Calculated properties

- cubic AlIrNbLi (space group No. 215): optPBE-vdW theoretical band gap 0.0 eV
- monoclinic Sc3YLi4Te8 (space group No. 12): HSE06 theoretical band gap 1.3 eV
- monoclinic GaIn2RbI4 (space group No. 10): PBEsol theoretical band gap 1.5 eV
- SiC (space group P3m1), -1% biaxial strain in the (11-20) plane: GW (G₀W₀@r2SCAN) theoretical band gap 2.7 eV; vs experiment: unstrained SiC (phase not stated): band gap = 3.2 eV
- monoclinic HgZnMg2SSe3 (space group No. 6), under 4 GPa: GLLB-SC theoretical band gap 2.0 eV
- orthorhombic AlIn3O6 (space group No. 36), constrained to the Lu3AlO6 lattice: HSE06 theoretical band gap 1.6 eV
- cubic Hg3MnSe4 (space group No. 215), (111) plane strained biaxially by -0.5%: HSE06 (remark: doubtful) theoretical band gap 0.3 eV
- rhombohedral ZrHf5Se3 (space group No. 146), constrained to the Hf5ZrS3 lattice: r2SCAN theoretical band gap 0.0 eV
- trigonal Sn3Ta2Te10 (space group No. 164), (0001) biaxial strain, ε∥ = +3%, ε⊥ = 0: LDA theoretical band gap 0.0 eV
- Ti2MnPt2CoAl2 (space group C222), P-4m2 order: HSE06 theoretical band gap 0.0 eV
- monoclinic VHfSeTe3 (space group No. 6), constrained to the HfNbSeTe3 lattice: HSE06 theoretical band gap 0.0 eV
- trigonal PtSn3S3Se5 (space group No. 156): HSE06 theoretical band gap 0.9 eV